Computed values

- scandium zirconium cobalt germanide (Sc$_{2}$ZrCo$_{4}$Ge$_{4}$) (No. 71): DFT-r2SCAN cell volume per atom 15.1 A^3/atom
- intermetallic RuAuAl$_{2}$ (No. 123): DFT-r2SCAN reflection dip wavelength λ$_{dip}$ 450 nm, R at the reflectance dip 35 %
- CaRe3(OH)3S4·3H2O (P-3): r2SCAN+rVV10 shifted to the HSE06 gap direct absorption edge (α = 1 μm⁻¹) 3.81 eV, theoretical offset of the absorption onset above the band gap 0.35 eV, direct absorption edge (α = 10 μm⁻¹) 3.90 eV, α at 589 nm (direct transitions only) 0.00 per μm, ideal solar cell efficiency for a 0.5 μm thick absorber with direct absorption only 0.3 %
- Na2BaRuF8 (P2/m): DFT-r2SCAN effective mass of holes in the b direction 5.3 m₀
- Rb3K3ZnF8 (R-3m): DFT-r2SCAN electron DOS mass m$_{de}$ 0.61 m₀, 300 K effective density of conduction-band states N$_{C}$ 1.2e+19 per cm³, energy offset of the second conduction band from the first 2.58 eV, density of states effective mass of holes 43 m₀, valence band effective density of states N$_{v}$ at room temperature 7e+21 per cm³, VB1–VB2 splitting 0.00 eV
- zirconium tantalum sulfide (ZrTa$_{4}$S$_{8}$) (No. 194): DFT-r2SCAN N_4d(E$_{F}$) of Zr in states/(eV·Zr atom) 0.70, N_5d(E$_{F}$) of Ta in states/(eV·Ta atom) 0.058, N_3p(E$_{F}$) of S in states/(eV·S atom) 0.010
- tantalum nickel arsenide (Ta$_{2}$NiAs) (No. 38): DFT-r2SCAN As NQCC (absolute value) 26.7 MHz, frequency of the uppermost As NQR line 14.3 MHz
- C$_{18}$H$_{28}$N$_{2}$O$_{2}$ (No. 2): r2SCAN+rVV10 m$_{e}$* at 3° from a 1.2 m₀, m$_{e}$* at 12° from c 5.4 m₀, electron effective mass m* along a direction tilted 4° from the reciprocal axis b* 24 m₀